First-principles data

At the PBEsol+DMFT level, MnGa₂BiO₈ (space group Cmmm) (at the lattice parameters of MnGa₂SbO₈) shows a maximum PM-phase persistent d-shell moment of 2.234 μ_B and a highest instantaneous on-site magnetic moment of the d electrons of 2.663 μ_B.

At the PBEsol level, HfCuSiAs (space group P4/nmm) shows an average volume per atom of 15.5 Å^3/atom.

At the HLE16 level, HRhS2 (space group Pmn21) shows a hole eff. mass (directional harmonic avg.) of 1.162 mₑ.

At the r2SCAN+rVV10 level, Al4Te2SeS (space group R3m) shows a hole eff. mass (directional harmonic avg.) of 0.465 mₑ.